We ran PBE on a neutral Zn vacancy defect (site 2 of 2) in ZnCd2Te3 [P3m1, no. 156] (cell size N_atoms = 36) and found that its mean outward shift of the defect site's first shell of neighbours is -0.034 Å and its largest shift of a host atom is 0.318 Å.